Crystal  System  Functional  Remark  Result
neutral Ca atom interacting with a neutral Ge atom in vacuum  lowest-energy state found, with respect to the isolated atoms  scalar-relativistic LDA  not checked against measurements  interatomic potential energy U(r) at r = 0.5 Å 1171.8 eV; interatomic potential energy U(r) at r = 0.6 Å 633.7 eV; interatomic potential energy U(r) at r = 0.7 Å 375.6 eV; interatomic potential energy U(r) at r = 0.8 Å 238.7 eV; interatomic potential energy U(r) at r = 0.9 Å 157.0 eV; interatomic potential energy U(r) at r = 1 Å 102.8 eV
gaseous i-C3F7I  name: heptafluoro-2-iodopropane  binary-encounter-Bethe (BEB) theory on Hartree-Fock orbitals with an ωB97M-V threshold  not checked against measurements  total electron impact ionisation cross-section at 12 eV 0.575 Å²; total electron impact ionisation cross-section at 15 eV 1.60 Å²; total electron impact ionisation cross-section at 20 eV 3.25 Å²; total electron impact ionisation cross-section at 30 eV 7.30 Å²; total electron impact ionisation cross-section at 50 eV 11.9 Å²; total electron impact ionisation cross-section at 70 eV 13.7 Å²
electron-induced dipolar dissociation of gaseous CFClBrI into Br⁻ and CFClI⁺  -  ωB97M-V//ωB97X-D3(BJ)  not checked against measurements  0 K thermochemical limit for the reaction 7.05 eV
reaction CBrI$_3$(g) + e⁻ → CBrI$_2$(g) + I⁻(g)  -  B2GP-PLYP-D3(BJ)//ωB97X-D3(BJ)  not checked against measurements  0 K thermochemical limit for the reaction -1.24 eV
N in place of O at the 180° domain wall on (110) in polar orthorhombic (Pca21) Hf0.5Zr0.5O2  with the tetragonal pattern reversed and the polar layers in register, cations ordered in planes that alternate along c, charge -1, defect at (0.25, 0.25, 0.25) of the non-polar parent's cell, 4-fold O site, one defect per 74 Å² of wall  r2SCAN on r2SCAN+rVV10 geometries  not checked against measurements; uncorrected for its images' field, which can attract the wall  defect–domain-wall binding energy (positive = attractive) -0.012 eV; absolute difference in defect energy between the two domains 0.021 eV
Si-I  pair made of the Ni interstitial and an Al substitutional, charge 0, spin 1/2, about Cs symmetry, nucleus: Si with 1 Ni at 2.32 Å and 4 Si at 2.35 to 2.45 Å, 2.32 Å from the atom with the most spin  r2SCAN on HSE06 geometries  the isotropic part lacks core polarization  isotropic ²⁹Si hyperfine parameter A$_{iso}$ -15.4 MHz; axial spin-dipolar term b of the ²⁹Si A-tensor (A∥ = a$_{iso}$ + 2b) -9.01 MHz
gas-phase reaction Sn(tBu)(NMe2)3 + HF → SnF(NMe2)3 + isobutane  -  transition-state theory on ωB97M-V//PBE0-D3(BJ)  not checked against measurements; the barrier from the reactants' complex may be much higher  base-10 logarithm of the per-molecule reaction rate in s⁻¹ at 200 °C and p(co-reactant) = 100 Pa -9.1; base-10 logarithm of the per-molecule reaction rate in s⁻¹ at 300 °C and p(co-reactant) = 100 Pa -7.1; base-10 logarithm of the per-molecule reaction rate in s⁻¹ at 400 °C and p(co-reactant) = 100 Pa -5.6
In-Ga-Zn oxide (amorphous, 1:1:4 metal atomic ratio)  Zn atom (bonded to 4 O; 2.97 Å from the defect) at interstitial H (charge -1; as H on metal; nearest metals Zn at 1.6 Å, Zn at 1.8 Å, In at 2.9 Å, Zn at 3.0 Å and In at 3.3 Å)  r2SCAN  such values missed their lab check; a learned potential made the glass; usually not the lowest form at this charge  nuclear quadrupole coupling constant C_Q of ⁶⁷Zn 24.1 MHz; EFG asymmetry parameter η 0.47
F/SiO$_2$(0001) (α-quartz, F coverage 9.7 nm⁻²)  etch step (*O)SiF3 + HF(g) + HF(g) → *OH + HF(g) + SiF4(g) (HF breaking the last Si-O back bond, with a second HF as the proton's relay; once the site has reacted with 1 HF), 1.44 nm² slab model  RPBE//r2SCAN+rVV10  r2SCAN+rVV10 missed its lab check on barriers; a higher saddle may lie on the way; the saddle covers only a later part of the step; the saddle covers only part of the step  transition-state energy relative to the adsorbed products 2.48 eV
gas-phase reaction Hf(NHiPr)(NMe2)3 → Hf(NMe2)3 + NHiPr  -  a collision-limit estimate on CCSD(T)//PBE0-D3(BJ)  not checked against measurements  log10 of an upper bound on the high-pressure rate constant in s⁻¹ at 200 °C -26.7; log10 of an upper bound on the high-pressure rate constant in s⁻¹ at 300 °C -18.5; log10 of an upper bound on the high-pressure rate constant in s⁻¹ at 400 °C -12.8
In-Ga-Zn oxide (amorphous, 1:1:2 metal atomic ratio)  O atom (bonded to 2 In and 1 Zn; 2.68 Å from the defect) at interstitial H (charge +1; as a hydroxyl; nearest metals Zn at 2.2 Å, Zn at 2.5 Å, Zn at 2.5 Å, In at 2.7 Å and Zn at 3.1 Å)  r2SCAN  not checked against measurements; a learned potential made the glass; without the cell's charged background, about 0.2 eV higher per unit of positive charge; with the core hole its sign may differ  initial-state contribution to the O 1s binding energy shift from the average over O atoms in the defect-free film -0.52 eV; initial-state O 1s core-level shift (CLS) from the same atom's binding energy in the pristine structure 0.10 eV
P42/nmc-phase HfO$_2$ with 12.5% Y and 6.25% Ce cation substitution, compensated by vacancies on 3.12% of the O sites  stress-free, Hf$_{26}$Y$_4$Ce$_2$O$_{62}$ SQS supercell, one configuration  PBEsol  the tetragonal cell is distorted, and is tetragonal only on average  min(a$_{pc}$, b$_{pc}$, c$_{pc}$) 5.113 Å; intermediate pseudocubic lattice constant 5.114 Å; longest pseudocubic lattice parameter 5.164 Å
interstitial F in amorphous In-Zn oxide (In:Zn = 2:1)  charge -1, as a fluoride ion, with F bonded to Zn at 2.04 Å, In at 2.21 Å, In at 2.54 Å  r2SCAN  a learned potential made the glass  highest harmonic vibrational frequency of the defect atoms (host fixed) 404 cm⁻¹; Bader charge on that F atom -0.82 e
an adlayer of CH3O on Si-terminated Mo5Si3(110)  1.01 nm² cell  rev-vdW-DF2  not checked against measurements; the surface itself rearranges; at best metastable in rev-vdW-DF2  adsorbate formation energy, averaged over all adsorbates at 11.9/nm², with respect to CH$_4$(g), H$_2$O(g) and H$_2$(g) 0.80 eV
BI adsorbed on the Mo(321) surface  -  rev-vdW-DF2  some starts fell apart, so it may be short-lived  shortest B–Mo bond length between adsorbate and surface 2.11 Å; shortest I–Mo bond length between adsorbate and surface 2.87 Å; B–I bond distance in the adsorbate 2.40 Å
In-Ga-Zn oxide (amorphous, 5:1:6 metal atomic ratio)  In atom (with a share of the trapped electrons; neighbours O at 2.04, 2.10 and 2.25 Å; nearest metal Zn at 2.83 Å; 1.65 Å from the defect) at an O vacancy (charge 0; the missing O was bonded to 2 In and 2 Zn; nearest metals In at 1.6 Å, Zn at 1.8 Å, Zn at 2.1 Å, In at 2.3 Å and Ga at 3.7 Å)  LAK on r2SCAN geometries  such values missed their lab check, which had only other elements; a learned potential made the glass  ¹¹⁵In quadrupole coupling C_Q (eQV_zz/h) 315 MHz; EFG asymmetry parameter η 0.77